First-principles data

## gallium-doped wurtzite AlN (8.33% of cation sites), 0 GPa, one Al<sub>44</sub>Ga<sub>4</sub>N<sub>48</sub> quasirandom supercell, lowest of the unconstrained ferroelectric switching paths found, 48 formula units
HSE06 on r²SCAN+rVV10 geometries results
remark: not checked against measurements
barrier height for polarization switching: 90.8 meV per formula unit